Compound, Symmetry, Method, Compression modulus [GPa]
AlZn₂Mg₄LiTe₈, "I4̄m2, no. 119", DFT-r2SCAN, 37